Calculated properties

Within BEEF-vdW on rev-vdW-DF2 geometries, an ordered monolayer of the phosphonic acid C10H6F17O3P (R-PO(OH)2 → RPO3H* + H*, R = 1H,1H,2H,2H-perfluorodecyl, H* on a surface anion) on bare Ga₂O₃(010) in its β phase (remark: not checked against measurements; the uncoated surface has a lower, rebuilt form; a small difference, which magnifies errors; at one density or more, protons moved, so the layer isn't quite the equation's product; at one density or more, includes a rearrangement of the surface) is found to have a grafting energy per additional molecule between grafting densities of 1.46 and 2.91 nm⁻² (negative = favourable) of -3.5 eV.